Calculated properties

HCl attack on a Si(GeH3)(OH)2-GeH3 cluster representing SiGe with Si–Ge bond rupture in aqueous medium (with 3 extra waters treated explicitly, 1 mol L⁻¹ preassembled etchant, direct pathway involving no adduct) was studied in ωB97M-V/C-PCM//B3LYP-D4 (remark: this method missed its lab check), where its Gibbs energy of the reactant complex relative to the separated reactants (25 °C) equals 17.0 kJ/mol, its Gibbs energy of the first transition state relative to the separated reactants (Si-Cl forms and Si-Ge breaks, 25 °C) equals 103.2 kJ/mol, its Gibbs energy of the intermediate relative to the separated reactants (with the bond broken and a new group on the center, 25 °C) equals 81.0 kJ/mol, its Gibbs energy of the second transition state relative to the separated reactants (2 H transfers, 25 °C) equals 82.5 kJ/mol and its Gibbs energy of the product complex relative to the separated reactants (25 °C) equals -59.4 kJ/mol. Si-Si bond cleavage in SiH2(OH)-SiH3 (a cluster model of silicon) by OH⁻ in aqueous solution (explicit solvation by 3 further H2O, 1 mol dm⁻³ etchant, by an associative mechanism) was studied in LC-ωPBE-D3(BJ)/SMD//B3LYP-D4 (remark: this method missed its lab check), where its Gibbs energy of the reactant complex relative to the separated reactants (25 °C) equals -3.8 kJ/mol, its Gibbs energy of the first transition state relative to the separated reactants (Si-O forms, 25 °C) equals 47.7 kJ/mol, its Gibbs energy of the first intermediate relative to the separated reactants (adduct, 25 °C) equals 18.2 kJ/mol, its Gibbs energy of the second transition state relative to the separated reactants (Si-Si breaks, 25 °C) equals 39.8 kJ/mol, its Gibbs energy of the second intermediate relative to the separated reactants (with the bond broken and a new group on the center, 25 °C) equals 8.6 kJ/mol and its Gibbs energy of the third transition state relative to the separated reactants (H transfer, 25 °C) equals 6.5 kJ/mol. Within PBE0-D3(BJ)/SMD//B3LYP-D4, Si–Si scission by HF(aq) at SiF2-Si in a Si(100) cluster model (edge site, H-terminated Si10 cage) (explicit solvation by 3 further H2O, 1 mol dm⁻³ etchant, by an associative mechanism) (remark: this method missed its lab check) is found to have a Gibbs energy of the reactant complex relative to the separated reactants (25 °C) of 31.9 kJ/mol, a Gibbs energy of the intermediate relative to the separated reactants (adduct, 25 °C) of 26.3 kJ/mol, a Gibbs energy of the second transition state relative to the separated reactants (Si-Si breaks and 2 H transfers, 25 °C) of 66.5 kJ/mol and a Gibbs energy of the product complex relative to the separated reactants (25 °C) of -47.5 kJ/mol. Within ωB97M-V/C-PCM//B3LYP-D4, the aqueous Si-N bond-breaking etch reaction between two HF molecules and the Si(OH)3-NH2 cluster model of SiN_x (with 3 extra water molecules treated explicitly, 1 mol L⁻¹ preassembled etchant, via an associative pathway) (remark: this method missed its lab check) is found to have a Gibbs energy of the reactant complex relative to the separated reactants (25 °C) of -9.7 kJ/mol, a Gibbs energy of the first transition state relative to the separated reactants (Si-F forms and H transfer, 25 °C) of -2.3 kJ/mol, a Gibbs energy of the intermediate relative to the separated reactants (adduct, 25 °C) of -44.8 kJ/mol, a Gibbs energy of the second transition state relative to the separated reactants (Si-N breaks, 25 °C) of -30.7 kJ/mol and a Gibbs energy of the product complex relative to the separated reactants (25 °C) of -76.1 kJ/mol. Within LC-ωPBE-D3(BJ)/SMD//B3LYP-D4, the aqueous cleavage of the Si-Si bond of Si(AsH2)(SiH3)(OH)-SiH3 (a cluster model of silicon with arsenic) by water (model with 3 extra explicit waters, reacting directly in pure water without forming an adduct) (remark: this method missed its lab check) is found to have a Gibbs energy of the reactant complex relative to the separated reactants (25 °C) of 11.5 kJ/mol, a Gibbs energy of the first transition state relative to the separated reactants (Si-O forms, Si-Si breaks and H transfer, 25 °C) of 122.4 kJ/mol, a Gibbs energy of the intermediate relative to the separated reactants (with the bond broken and a new group on the center, 25 °C) of 106.3 kJ/mol and a Gibbs energy of the product complex relative to the separated reactants (25 °C) of -69.6 kJ/mol. germanium–hydrogen bond cleavage in Ge(OH)3-H by HF under aqueous conditions (explicit solvation by 3 further H2O, 1 mol dm⁻³ etchant, by an associative mechanism) was studied in ωB97M-V/SMD//B3LYP-D4 (remark: this method missed its lab check), where its Gibbs energy of the reactant complex relative to the separated reactants (25 °C) equals 23.2 kJ/mol, its Gibbs energy of the first transition state relative to the separated reactants (Ge-F forms and 2 H transfers, 25 °C) equals 45.0 kJ/mol, its Gibbs energy of the intermediate relative to the separated reactants (adduct, 25 °C) equals 43.1 kJ/mol, its Gibbs energy of the second transition state relative to the separated reactants (Ge-H breaks and H transfer, 25 °C) equals 121.3 kJ/mol and its Gibbs energy of the product complex relative to the separated reactants (25 °C) equals -6.4 kJ/mol. Within LC-ωPBE-D3(BJ)/SMD//B3LYP-D4, the aqueous cleavage of the Y-O bond of Y(OH)2(H2O)-OY(OH)2(H2O) (a cluster model of Y2O3) by H2O2 (keeping its O-O bond) (3 further explicit waters, etchant at 1 mol/L, a path on which the metal first binds the new group) (remark: this method missed its lab check; includes the metal's uptake of water; the metal may hold too few waters; forms with a further bridge, which can be much lower, were left out) is found to have a Gibbs energy of the reactant complex relative to the separated reactants (25 °C) of -45.4 kJ/mol, a Gibbs energy of the first transition state relative to the separated reactants (Y-O forms, 25 °C) of -34.8 kJ/mol, a Gibbs energy of the first intermediate relative to the separated reactants (with the bond whole and a new group other than water on the metal, 25 °C) of -36.2 kJ/mol, a Gibbs energy of the second transition state relative to the separated reactants (2 H transfers, 25 °C) of -26.2 kJ/mol, a Gibbs energy of the second intermediate relative to the separated reactants (with the bond whole and a new group other than water on the metal, 25 °C) of -68.8 kJ/mol and a Gibbs energy of the third transition state relative to the separated reactants (Y-O breaks, 25 °C) of -19.2 kJ/mol. the aqueous cleavage of the Si-N bond of SiF-NH at a corner of the cage Si4(NH)6, whose other corners bear H (a cluster model of silicon nitride) by water (pure water, 3 explicit water molecules added, via the associative pathway) was studied in r2SCAN-D4/SMD//B3LYP-D4 (remark: this method missed its lab check), where its Gibbs energy of the reactant complex relative to the separated reactants (25 °C) equals 10.4 kJ/mol, its Gibbs energy of the first transition state relative to the separated reactants (Si-O forms and 3 H transfers, 25 °C) equals 61.5 kJ/mol, its Gibbs energy of the first intermediate relative to the separated reactants (adduct, 25 °C) equals -35.2 kJ/mol, its Gibbs energy of the second intermediate relative to the separated reactants (adduct, 25 °C) equals -34.2 kJ/mol, its Gibbs energy of the second transition state relative to the separated reactants (Si-N breaks, 25 °C) equals -30.4 kJ/mol and its Gibbs energy of the product complex relative to the separated reactants (25 °C) equals -110.7 kJ/mol. the aqueous cleavage of the Si-O bond of SiH(OH)2-OSiH3 (a cluster model of hydrogen silsesquioxane) by HF with H3O⁺ (3 further explicit waters, etchant at 1 mol/L, its parts already together, associative path) was studied in PBE0-D3(BJ)/SMD//B3LYP-D4 (remark: this method missed its lab check), where its Gibbs energy of the reactant complex relative to the separated reactants (25 °C) equals 25.0 kJ/mol, its Gibbs energy of the first transition state relative to the separated reactants (Si-F forms and H transfer, 25 °C) equals 62.4 kJ/mol, its Gibbs energy of the first intermediate relative to the separated reactants (adduct, 25 °C) equals 41.7 kJ/mol, its Gibbs energy of the second transition state relative to the separated reactants (H transfer, 25 °C) equals 45.9 kJ/mol, its Gibbs energy of the second intermediate relative to the separated reactants (adduct, 25 °C) equals 41.2 kJ/mol and its Gibbs energy of the product complex relative to the separated reactants (25 °C) equals 10.6 kJ/mol. Within LC-ωPBE-D3(BJ)/SMD//B3LYP-D4, the aqueous cleavage of the Ge-O bond of GeCl(OH)2-OGeH3 (a cluster model of GeO2) by H3PO4 (3 further explicit waters, etchant at 1 mol/L, associative path) (remark: this method missed its lab check) is found to have a Gibbs energy of the reactant complex relative to the separated reactants (25 °C) of 15.8 kJ/mol, a Gibbs energy of the first transition state relative to the separated reactants (Ge-O forms, 25 °C) of 25.5 kJ/mol, a Gibbs energy of the first intermediate relative to the separated reactants (adduct, 25 °C) of 11.2 kJ/mol, a Gibbs energy of the second transition state relative to the separated reactants (H transfer, 25 °C) of 21.2 kJ/mol, a Gibbs energy of the second intermediate relative to the separated reactants (adduct, 25 °C) of 20.4 kJ/mol and a Gibbs energy of the product complex relative to the separated reactants (25 °C) of 41.2 kJ/mol. Si–C bond scission in Si(OH)2F-CH3, a molecular model of low-k organosilicate glass, via acidic hydrolysis with H3O⁺ in water (explicit solvation by 3 further H2O, 1 mol dm⁻³ etchant, by an associative mechanism) was studied in ωB97M-V/SMD//B3LYP-D4 (remark: this method missed its lab check; probably too high, as the hydronium must stay beside the bond), where its Gibbs energy of the reactant complex relative to the separated reactants (25 °C) equals 32.7 kJ/mol, its Gibbs energy of the first transition state relative to the separated reactants (Si-O forms, 25 °C) equals 66.0 kJ/mol, its Gibbs energy of the intermediate relative to the separated reactants (adduct, 25 °C) equals 65.0 kJ/mol, its Gibbs energy of the second transition state relative to the separated reactants (Si-C breaks and 2 H transfers, 25 °C) equals 192.9 kJ/mol and its Gibbs energy of the product complex relative to the separated reactants (25 °C) equals -44.4 kJ/mol. the aqueous cleavage of the Si-O bond of Si(OH)-O at a corner of the prism Si6O9, on the edge between its two triangles, whose other corners bear H (a cluster model of SiO2) by acid hydrolysis with H3O⁺ (explicit solvation by 3 further H2O, 1 mol dm⁻³ etchant, by an associative mechanism) was studied in ωB97M-V/C-PCM//B3LYP-D4 (remark: this method missed its lab check; probably too high, as the hydronium must stay beside the bond), where its Gibbs energy of the reactant complex relative to the separated reactants (25 °C) equals 38.5 kJ/mol, its Gibbs energy of the first transition state relative to the separated reactants (Si-O forms, 25 °C) equals 90.1 kJ/mol, its Gibbs energy of the first intermediate relative to the separated reactants (adduct, 25 °C) equals 89.2 kJ/mol, its Gibbs energy of the second transition state relative to the separated reactants (H transfer, 25 °C) equals 98.9 kJ/mol, its Gibbs energy of the second intermediate relative to the separated reactants (adduct, 25 °C) equals 95.8 kJ/mol and its Gibbs energy of the product complex relative to the separated reactants (25 °C) equals 54.1 kJ/mol.